Calculated properties

At the r2SCAN level, Mo on the Ti site (Mo_Ti) in delta′-dititanium nitride (site fraction 1/20) shows a substitution energy of 1.5 eV.

At the LDA level, Bi substituting for Al in Ti3AlC (Pm-3m) (1 in 8) (remark: doubtful: it includes the strain energy of another functional's geometry) shows a substitution energy of 0.8 eV.

According to HSE06, Ga substituting for Si (site 1 of 4) in HfW2TiSi4 (Pm) (1 in 16) has a substitution energy of 0.9 eV.

At the MS1 level, Cl on the Se site (Cl_Se) (next to 3 W) in TaW3S4Se4 (Pmm2) (site fraction 1/8) (remark: doubtful: it includes the strain energy of another functional's geometry) shows a substitution energy of 0.9 eV.